Simulation summary

According to r2SCAN, Tl2AgF6 in P42/mnm has a Tl-6s N(E_F) per eV per Tl atom of 0.33, a Tl-6p N(E_F) per eV per Tl atom of 0.040, an Ag-4d N(E_F) per eV per Ag atom of 0.059 and a F-2p N(E_F) per eV per F atom of 0.068.
At the r2SCAN level, Sc4Rh5Ga in P4/mmm shows a Sc-3d N(E_F) per eV per Sc atom of 0.17, a Rh-4d N(E_F) per eV per Rh atom of 0.23, a Ga-4s N(E_F) per eV per Ga atom of 0.013 and a Ga-4p N(E_F) per eV per Ga atom of 0.22.
At the r2SCAN level, Ca2MgPt4Sb3 in P-4m2 shows a Ca-3d N(E_F) per eV per Ca atom of 0.32, a Pt-5d N(E_F) per eV per Pt atom of 0.31, a Sb-5s N(E_F) per eV per Sb atom of 0.048 and a Sb-5p N(E_F) per eV per Sb atom of 0.43.
According to r2SCAN, cubic EuNaB12 in Fm-3m has a Eu-5d N(E_F) per eV per Eu atom of 0.020, a Eu-4f N(E_F) per eV per Eu atom of 0.95 and a B-2p N(E_F) per eV per B atom of 0.063.
According to r²SCAN+rVV10, monoclinic Ca12As5N2 in C2/m has a Ca-3d N(E_F) per eV per Ca atom of 0.29, an As-4s N(E_F) per eV per As atom of 0.018, an As-4p N(E_F) per eV per As atom of 0.090 and a N-2p N(E_F) per eV per N atom of 0.060.
According to r2SCAN, orthorhombic ScYSi2 in Amm2 has an Y-4d N(E_F) per eV per Y atom of 0.68, a Sc-3d N(E_F) per eV per Sc atom of 0.86 and a Si-3p N(E_F) per eV per Si atom of 0.15.
At the r2SCAN level, orthorhombic Al2Zn2Au7 in Imm2 shows an Au-5d N(E_F) per eV per Au atom of 0.066, a Zn-3d N(E_F) per eV per Zn atom of 0.006 and an Al-3p N(E_F) per eV per Al atom of 0.33.
According to r2SCAN, orthorhombic Co3W in Pmmn has a W-5d N(E_F) per eV per W atom of 0.37 and a Co-3d N(E_F) per eV per Co atom of 0.68.
According to r2SCAN, tetragonal Zn3Cu5 in P4/mmm has a Cu-3d N(E_F) per eV per Cu atom of 0.078 and a Zn-3d N(E_F) per eV per Zn atom of 0.007.
According to r2SCAN, Mg2Zr3TaN6 in C2/m has a Zr-4d N(E_F) per eV per Zr atom of 0.56, a Ta-5d N(E_F) per eV per Ta atom of 0.77 and a N-2p N(E_F) per eV per N atom of 0.12.
At the r²SCAN+rVV10 level, CoSe in Pmmn shows a Co-3d N(E_F) per eV per Co atom of 0.58 and a Se-4p N(E_F) per eV per Se atom of 0.24.
According to r2SCAN, Sc2PTe in R3m has a Sc-3d N(E_F) per eV per Sc atom of 0.92, a P-3p N(E_F) per eV per P atom of 0.046, a Te-5s N(E_F) per eV per Te atom of 0.004 and a Te-5p N(E_F) per eV per Te atom of 0.048.
At the r2SCAN level, CuV2Se2S2 in F-43m shows a Cu-3d N(E_F) per eV per Cu atom of 0.036, a V-3d N(E_F) per eV per V atom of 0.59, a Se-4p N(E_F) per eV per Se atom of 0.059 and a S-3p N(E_F) per eV per S atom of 0.061.
At the r2SCAN level, Pd2Cu3Zn in C2/m shows a Pd-4d N(E_F) per eV per Pd atom of 0.24, a Cu-3d N(E_F) per eV per Cu atom of 0.096 and a Zn-3d N(E_F) per eV per Zn atom of 0.008.
At the r2SCAN level, orthorhombic AlAuCa2 in Amm2 shows a Ca-3d N(E_F) per eV per Ca atom of 0.60, an Au-5d N(E_F) per eV per Au atom of 0.080 and an Al-3p N(E_F) per eV per Al atom of 0.92.
At the r²SCAN+rVV10 level, Sr2GeSbTe5 in Cmc21 shows a Sr-4d N(E_F) per eV per Sr atom of 0.052, a Ge-4s N(E_F) per eV per Ge atom of 0.34, a Ge-4p N(E_F) per eV per Ge atom of 0.077, a Sb-5s N(E_F) per eV per Sb atom of 0.016, a Sb-5p N(E_F) per eV per Sb atom of 0.095 and a Te-5s N(E_F) per eV per Te atom of 0.008.
At the r2SCAN level, monoclinic ZnRu2La2 in C2/c shows a La-5d N(E_F) per eV per La atom of 0.30, a La-4f N(E_F) per eV per La atom of 0.031, a Ru-4d N(E_F) per eV per Ru atom of 0.37 and a Zn-3d N(E_F) per eV per Zn atom of 0.009.
At the r2SCAN level, orthorhombic Sn7Pt2Sr3 in Cmmm shows a Sr-4d N(E_F) per eV per Sr atom of 0.36, a Pt-5d N(E_F) per eV per Pt atom of 0.27, a Sn-5s N(E_F) per eV per Sn atom of 0.088 and a Sn-5p N(E_F) per eV per Sn atom of 0.46.
According to r2SCAN, orthorhombic CuPd14Si in Amm2 has a Pd-4d N(E_F) per eV per Pd atom of 1.15, a Cu-3d N(E_F) per eV per Cu atom of 0.30 and a Si-3p N(E_F) per eV per Si atom of 0.23.
At the r2SCAN level, tetragonal GaCu2Rh5B2 in P4/mbm shows a Rh-4d N(E_F) per eV per Rh atom of 0.66, a Cu-3d N(E_F) per eV per Cu atom of 0.39, a Ga-4s N(E_F) per eV per Ga atom of 0.033, a Ga-4p N(E_F) per eV per Ga atom of 0.19 and a B-2p N(E_F) per eV per B atom of 0.14.
According to r2SCAN, tetragonal ZnPd5Sc4 in P4/mmm has a Sc-3d N(E_F) per eV per Sc atom of 0.62, a Pd-4d N(E_F) per eV per Pd atom of 0.17 and a Zn-3d N(E_F) per eV per Zn atom of 0.004.
According to r2SCAN, orthorhombic AuCu2Sc in Pmmn has a Sc-3d N(E_F) per eV per Sc atom of 0.77, a Cu-3d N(E_F) per eV per Cu atom of 0.081 and an Au-5d N(E_F) per eV per Au atom of 0.073.
According to r2SCAN, MnFeNi4 in C2/m has a Mn-3d N(E_F) per eV per Mn atom of 0.30, a Fe-3d N(E_F) per eV per Fe atom of 0.36 and a Ni-3d N(E_F) per eV per Ni atom of 0.56.
According to r2SCAN, monoclinic WTa5 in C2/m has a Ta-5d N(E_F) per eV per Ta atom of 0.91 and a W-5d N(E_F) per eV per W atom of 0.66.
At the r2SCAN level, hexagonal Co19Pr5B6 in P6/mmm shows a Pr-5d N(E_F) per eV per Pr atom of 0.29, a Co-3d N(E_F) per eV per Co atom of 0.63 and a B-2p N(E_F) per eV per B atom of 0.16.
At the r2SCAN level, monoclinic Ga2ScLa2 in C2/m shows a La-5d N(E_F) per eV per La atom of 0.71, a La-4f N(E_F) per eV per La atom of 0.074, a Sc-3d N(E_F) per eV per Sc atom of 0.57, a Ga-4s N(E_F) per eV per Ga atom of 0.019 and a Ga-4p N(E_F) per eV per Ga atom of 0.46.
According to r2SCAN, tetragonal SnGa2Y in P4/mmm has an Y-4d N(E_F) per eV per Y atom of 0.48, a Ga-4s N(E_F) per eV per Ga atom of 0.14, a Ga-4p N(E_F) per eV per Ga atom of 0.31, a Sn-5s N(E_F) per eV per Sn atom of 0.057 and a Sn-5p N(E_F) per eV per Sn atom of 0.37.
According to r²SCAN+rVV10, InSbTe3 in P21/m has an In-5s N(E_F) per eV per In atom of 0.016, an In-5p N(E_F) per eV per In atom of 0.008, a Sb-5s N(E_F) per eV per Sb atom of 0.055, a Sb-5p N(E_F) per eV per Sb atom of 0.024, a Te-5s N(E_F) per eV per Te atom of 0.001 and a Te-5p N(E_F) per eV per Te atom of 0.10.
At the r²SCAN+rVV10 level, tetragonal InLa5Te4 in I4/m shows a La-5d N(E_F) per eV per La atom of 0.60, a La-4f N(E_F) per eV per La atom of 0.12, an In-5s N(E_F) per eV per In atom of 0.005, an In-5p N(E_F) per eV per In atom of 0.39, a Te-5s N(E_F) per eV per Te atom of 0.003 and a Te-5p N(E_F) per eV per Te atom of 0.059.
At the r2SCAN level, orthorhombic PtZr4C2 in Cmcm shows a Zr-4d N(E_F) per eV per Zr atom of 0.54, a Pt-5d N(E_F) per eV per Pt atom of 0.22 and a C-2p N(E_F) per eV per C atom of 0.11.
According to r2SCAN, LaPdPO in P4/nmm has a La-5d N(E_F) per eV per La atom of 0.15, a La-4f N(E_F) per eV per La atom of 0.053, a Pd-4d N(E_F) per eV per Pd atom of 0.40, a P-3p N(E_F) per eV per P atom of 0.63 and an O-2p N(E_F) per eV per O atom of 0.037.
According to r2SCAN, monoclinic InRuZr2 in P2/m has a Zr-4d N(E_F) per eV per Zr atom of 0.97, a Ru-4d N(E_F) per eV per Ru atom of 0.37, an In-5s N(E_F) per eV per In atom of 0.009 and an In-5p N(E_F) per eV per In atom of 0.21.